Calculated properties

compound, space group, theory, result
Ba2O6TbW, "C2/m, No. 12", r2SCAN+U shifted to the HSE06 gap, RI (long-wavelength limit) 2.19; high-frequency dielectric constant 4.79; n at 589 nm 2.30; Δn (long-wavelength limit) 0.017; birefringence Δn at 589 nm 0.090; direct absorption onset at α = 1 μm⁻¹ 2.57 eV
Pu(IO3)4, P42/n, r2SCAN+rVV10 shifted to the HSE06 gap, RI (long-wavelength limit) 2.05; high-frequency dielectric constant 4.19; n at 589 nm 2.10; Δn (long-wavelength limit) 0.081; birefringence Δn at 589 nm 0.092; Abbe number 28
Ag2MgGeS4, I-4, r2SCAN shifted to the HSE06 gap, RI (long-wavelength limit) 2.35; high-frequency dielectric constant 5.51; n at 589 nm 2.51; Δn (long-wavelength limit) 0.042; birefringence Δn at 589 nm 0.034; direct absorption onset at α = 1 μm⁻¹ 2.54 eV
Br6Cs2Li2Pb, "C2/m, No. 12", r2SCAN shifted to the HSE06 gap + SOC, RI (long-wavelength limit) 1.80; high-frequency dielectric constant 3.26; n at 589 nm 1.86; Δn (long-wavelength limit) 0.044; birefringence Δn at 589 nm 0.054; Abbe number 18
NiO6Pd2Rb2, "C2/m, No. 12", r2SCAN+U shifted to the HSE06 gap, RI (long-wavelength limit) 2.32; high-frequency dielectric constant 5.37; n at 589 nm 2.48; Δn (long-wavelength limit) 0.357; birefringence Δn at 589 nm 0.449; Abbe number 9.1
BiLaRb2Te4, "P2/m, No. 10", r2SCAN shifted to the HSE06 gap + SOC, RI (long-wavelength limit) 2.89; high-frequency dielectric constant 8.32; n at 589 nm 3.85; Δn (long-wavelength limit) 0.374; birefringence Δn at 589 nm 1.077; direct absorption onset at α = 1 μm⁻¹ 1.68 eV
Cl2Cs2I2Mn, "C2/m, No. 12", r2SCAN+U+rVV10 shifted to the HSE06 gap, RI (long-wavelength limit) 1.81; high-frequency dielectric constant 3.29; n at 589 nm 1.86; Δn (long-wavelength limit) 0.045; birefringence Δn at 589 nm 0.055; Abbe number 28
ordered Ge0.4375Si0.5625, "P1, No. 1", r2SCAN shifted to the HSE06 gap, RI (long-wavelength limit) 3.49; high-frequency dielectric constant 12.2; n at 589 nm 4.09; Δn (long-wavelength limit) 0.005; birefringence Δn at 589 nm 0.017; direct absorption onset at α = 1 μm⁻¹ 2.32 eV
Ag2S3Si, "P21/c, No. 14", r2SCAN shifted to the HSE06 gap, RI (long-wavelength limit) 2.38; high-frequency dielectric constant 5.68; n at 589 nm 2.51; Δn (long-wavelength limit) 0.053; birefringence Δn at 589 nm 0.060; direct absorption onset at α = 1 μm⁻¹ 2.90 eV
S6Sm2TbTl3, "C2/m, No. 12", r2SCAN+rVV10 shifted to the HSE06 gap, RI (long-wavelength limit) 2.59; high-frequency dielectric constant 6.72; n at 589 nm 2.78; Δn (long-wavelength limit) 0.054; birefringence Δn at 589 nm 0.069; direct absorption onset at α = 1 μm⁻¹ 3.06 eV
AtHORa2, "C2/m, No. 12", r2SCAN+rVV10 shifted to the HSE06 gap, RI (long-wavelength limit) 2.00; high-frequency dielectric constant 4.01; n at 589 nm 2.07; Δn (long-wavelength limit) 0.034; birefringence Δn at 589 nm 0.041; Abbe number 20
F6NaScV, "P42nm, No. 102", r2SCAN+U shifted to the HSE06 gap, RI (long-wavelength limit) 1.49; high-frequency dielectric constant 2.21; n at 589 nm 1.50; Δn (long-wavelength limit) 0.016; birefringence Δn at 589 nm 0.013; Abbe number 38
BaMg2O7Ti2, "Imm2, No. 44", r2SCAN shifted to the HSE06 gap, RI (long-wavelength limit) 2.08; high-frequency dielectric constant 4.32; n at 589 nm 2.14; Δn (long-wavelength limit) 0.051; birefringence Δn at 589 nm 0.067; Abbe number 25
glaserite-type K3O8TmV2, -, r2SCAN shifted to the HSE06 gap, RI (long-wavelength limit) 1.83; high-frequency dielectric constant 3.34; n at 589 nm 1.87; Δn (long-wavelength limit) 0.071; birefringence Δn at 589 nm 0.076; Abbe number 29
C30H40Br2O2S2, "P-1, No. 2", r2SCAN+rVV10 shifted to the HSE06 gap, RI (long-wavelength limit) 1.75; high-frequency dielectric constant 3.05; n at 589 nm 1.78; Δn (long-wavelength limit) 0.192; birefringence Δn at 589 nm 0.213; Abbe number 28
CsLiOsCl6, P312, r2SCAN+rVV10 shifted to the HSE06 gap, RI (long-wavelength limit) 1.85; high-frequency dielectric constant 3.44; n at 589 nm 1.74; Δn (long-wavelength limit) 0.065; birefringence Δn at 589 nm 0.177; direct absorption onset at α = 1 μm⁻¹ 1.60 eV
Mg3O14P4Sr, "P21/c, No. 14", r2SCAN shifted to the HSE06 gap, RI (long-wavelength limit) 1.61; high-frequency dielectric constant 2.59; n at 589 nm 1.62; Δn (long-wavelength limit) 0.013; birefringence Δn at 589 nm 0.013; Abbe number 87
Rb2Li2ZrS4, C2/m, r2SCAN shifted to the HSE06 gap, RI (long-wavelength limit) 2.22; high-frequency dielectric constant 4.94; n at 589 nm 2.41; Δn (long-wavelength limit) 0.144; birefringence Δn at 589 nm 0.252; direct absorption onset at α = 1 μm⁻¹ 2.36 eV
K4MnNp3O12, "Im-3m, No. 229", r2SCAN shifted to the HSE06 gap, RI (long-wavelength limit) 2.13; high-frequency dielectric constant 4.53; n at 589 nm 2.22; Abbe number 17; direct absorption onset at α = 1 μm⁻¹ 3.30 eV; calculated absorption onset energy minus bandgap 0.32 eV
AgBr4Rh, "C2/m, No. 12", r2SCAN+rVV10 shifted to the HSE06 gap, RI (long-wavelength limit) 2.51; high-frequency dielectric constant 6.32; n at 589 nm 3.14; Δn (long-wavelength limit) 0.124; birefringence Δn at 589 nm 0.854; direct absorption onset at α = 1 μm⁻¹ 1.98 eV
lead tetrafluoride, "I4/mmm, No. 139", r2SCAN+rVV10 shifted to the HSE06 gap, RI (long-wavelength limit) 1.67; high-frequency dielectric constant 2.78; n at 589 nm 1.70; Δn (long-wavelength limit) 0.140; birefringence Δn at 589 nm 0.151; Abbe number 30
C13H20O6S, "P-1, No. 2", r2SCAN+rVV10 shifted to the HSE06 gap, RI (long-wavelength limit) 1.64; high-frequency dielectric constant 2.68; n at 589 nm 1.65; Δn (long-wavelength limit) 0.058; birefringence Δn at 589 nm 0.060; Abbe number 71
BaMg3O14P4, "P21/c, No. 14", r2SCAN shifted to the HSE06 gap, RI (long-wavelength limit) 1.62; high-frequency dielectric constant 2.61; n at 589 nm 1.63; Δn (long-wavelength limit) 0.016; birefringence Δn at 589 nm 0.017; Abbe number 85
ferrous hydroxychloride, "C2/m, No. 12", r2SCAN+U shifted to the HSE06 gap, RI (long-wavelength limit) 1.75; high-frequency dielectric constant 3.05; n at 589 nm 1.78; Δn (long-wavelength limit) 0.027; birefringence Δn at 589 nm 0.030; Abbe number 36